Simulation summary

Sc6Ge2TeS3 (space group C2/m) by r²SCAN => unscreened intraband plasma energy 3.38 eV, lowest principal unscreened plasma frequency 2.60 eV, energy of the lowest-lying plasmon 17.72 eV, absorptance averaged over the solar spectrum in the opaque limit 57 %, luminous transmittance T_lum for a 10 nm thin film 37 %, energy width ΔE of the hyperbolic window 0.06 eV
BaMgMnS₃ (space group Cmcm) by r²SCAN => electron mass parallel to the a-axis 0.48 m₀, electron effective mass me* along the b direction 0.79 m₀, electron effective mass along the c axis 0.95 m₀
ordered K₁.₅Na₀.₅HfO₃ (space group C2/m) by r2SCAN shifted to the HSE06 gap => photon energy hν at the 1 per micron onset of direct absorption 6.25 eV, theoretical offset of the absorption onset above the band gap 0.12 eV, photon energy hν at the 10 per micron onset of direct absorption 6.55 eV, α_direct at λ = 589 nm 0.00 per μm, ideal solar cell efficiency for a 0.5 μm thick absorber with direct absorption only 0.0 %
Ta₅CrRu₄ (space group P4/mmm) by r²SCAN => R(450 nm) 56 %, R(550 nm) 56 %, R(633 nm) 54 %, R(650 nm) 54 %